r2SCAN meta-GGA predicts that a neutral C vacancy (site 2 of 2) in Si$_5$C$_4$Ge (Cm) (simulation box of 30 atoms) has a density of states within about 0.4 eV of the Fermi energy of 0.098 states/eV per atom.

r2SCAN meta-GGA predicts that a Mn-for-Ni substitution in CuAl2-type Ta$_2$Ni (site fraction 1/8) has a density of states within about 0.4 eV of the Fermi energy of 0.866 states/eV per atom.

DFT (PBE) gives Bi substituting for Hf (5-fold site) in Hf4N3 (I4/mmm) (12.5% Bi) a density of states within about 0.4 eV of the Fermi energy of 0.476 states/eV per atom.

r2SCAN meta-GGA gives a neutral Co vacancy in Co$_2$Ni$_3$Si$_{10}$ (C2/m) (simulation box of 45 atoms) a density of states within about 0.4 eV of the Fermi energy of 0.202 states/eV per atom.

DFT (PBEsol) gives ScV$_2$Ni$_2$N$_5$ (Cmmm) a density of states within about 0.4 eV of the Fermi energy of 0.632 states/eV per atom.

DFT (PBE) predicts that a Si-for-As substitution in NiAsSe (P2$_1$3) (site fraction 1/8) has a density of states within about 0.4 eV of the Fermi energy of 0.478 states/eV per atom.

r2SCAN meta-GGA gives NbWSSe$_3$ (P3m1) (remark: doubtful) a density of states within about 0.4 eV of the Fermi energy of 0.390 states/eV per atom.

DFT (PBE) predicts that a neutral B interstitial in Re2N (P63/mmc) (24-atom cell) has a density of states within about 0.4 eV of the Fermi energy of 0.390 states/eV per atom.

DFT-LDA predicts that ZrN (I4/mmm) (under -0.75% of biaxial strain in the (001) plane) has a density of states within about 0.4 eV of the Fermi energy of 0.313 states/eV per atom.

PBE+SOC gives L10 AgPd (P4/mmm) a density of states within about 0.4 eV of the Fermi energy of 0.542 states/eV per atom.

r2SCAN meta-GGA predicts that Ta3W3C5 (Cm) has a density of states within about 0.4 eV of the Fermi energy of 0.354 states/eV per atom.

rev-vdW-DF2 gives Cl substituting for Se (next to 3 Hf) in HfTiSe4 (P-3m1) (6.25% Cl) a density of states within about 0.4 eV of the Fermi energy of 0.362 states/eV per atom.

r2SCAN meta-GGA predicts that a neutral C vacancy in Ge$_5$C (P$\bar{1}$) (simulation box of 24 atoms) has a density of states within about 0.4 eV of the Fermi energy of 0.171 states/eV per atom.

DFT (PBEsol) predicts that HfZr$_3$C$_3$N (R3m) has a density of states within about 0.4 eV of the Fermi energy of 0.168 states/eV per atom.

DFT-LDA predicts that a neutral Si vacancy in Cr3Si-type Mo$_3$Si (simulation box of 32 atoms) has a density of states within about 0.4 eV of the Fermi energy of 0.471 states/eV per atom.

r2SCAN meta-GGA gives V$_2$AlO$_4$ (I4$_1$/amd) (remark: doubtful) a density of states within about 0.4 eV of the Fermi energy of 0.243 states/eV per atom.

r2SCAN meta-GGA gives a Co-for-Cu substitution (site 1 of 3) in ZrTiCu$_2$ (Cm) (site fraction 1/12) a density of states within about 0.4 eV of the Fermi energy of 0.928 states/eV per atom.

DFT (PBE) predicts that a W-for-Mo substitution in HfZrMo$_4$ (F$\bar{4}$3m) (dopant: W, 25%) has a density of states within about 0.4 eV of the Fermi energy of 0.561 states/eV per atom.

r2SCAN meta-GGA gives a neutral Ba vacancy in BaEuSi$_4$ (P$\bar{3}$m1) (simulation box of 24 atoms) a density of states within about 0.4 eV of the Fermi energy of 0.689 states/eV per atom, a DOS spin polarization near E$_F$ of 48.93 % and a maximum local spin moment of 6.741 μB.

DFT (PBE) predicts that a neutral Ge vacancy in Ta2SiGe (Imm2) (32-atom cell) has a density of states within about 0.4 eV of the Fermi energy of 0.506 states/eV per atom.

DFT (PBE) gives Ta$_3$Nb$_2$C$_5$ (R$\bar{3}$m) a density of states within about 0.4 eV of the Fermi energy of 0.346 states/eV per atom.

DFT (PBE) gives a neutral Ta vacancy in TaWMoN$_3$ (P3m1) (simulation box of 24 atoms) a density of states within about 0.4 eV of the Fermi energy of 0.357 states/eV per atom.

DFT (PBEsol) gives NiSe2 (Pa-3) a density of states within about 0.4 eV of the Fermi energy of 0.590 states/eV per atom.

DFT (PBEsol) gives an As-for-Si substitution (14-fold site) in ZrTiGe$_2$Si$_2$ (C2) (site fraction 1/12) a density of states within about 0.4 eV of the Fermi energy of 0.329 states/eV per atom.